We ran EAM (force field) on Al3Pd5 (space group Cmmm) (remark: doubtful: it relaxed to a cell whose proportions differ from the given one's by over 8%) and found that its shear modulus (Hill average) is 40.63 GPa, its Young's modulus (Hill average) is 110.8 GPa, its Poisson's ratio (Hill average) is 0.364, its longitudinal speed of sound in a polycrystal is 4.799 km/s, its transverse speed of sound in a polycrystal is 2.218 km/s and its elastic Debye temperature is 298.9 K.